First-principles data

Calculations on Si on C's site next to Ti on Si's site in 4H-SiC (space group P63mc) (4H polytype, charge +3, spin 1/2, on the quasi-cubic site of C and the quasi-cubic site of Si, about Cs symmetry, nucleus: Si with 4 C at 1.85 to 1.92 Å, 2.81 Å from the atom with the most spin, mean of 2 alike) with HSE06 hybrid DFT (remark: the ground state is unsure; the isotropic part lacks core polarization) yield a principal ²⁹Si hyperfine value (smallest in size) of -10.0 MHz, a principal ²⁹Si hyperfine value (middle in size) of -10.1 MHz and a principal ²⁹Si hyperfine value (largest in size) of -11.1 MHz.